Simulation summary

| compound | method | remark | ΔE_f (ML 1) per atom vs. unstrained bulk metal, negative for wetting [eV] | differential formation energy per atom of monolayer 2 (reference: unstrained bulk metal) [eV] | differential formation energy per atom of monolayer 3 (reference: unstrained bulk metal) [eV] | formation energy of the first monolayer per unit area, from the bulk metal and the bare substrate [J m-2] | overlayer-to-subsurface energy difference per atom, E_sub − E_surf, for the first ML capped by one substrate layer [eV] |
|---|---|---|---|---|---|---|---|
| coherent epitaxial Pt film on Au(100) | DFT (PBEsol) | the same calculation in r2SCAN+rVV10 missed its lab check on wetting | 0.75 | 0.02 | -0.02 | 1.44 | -0.55 |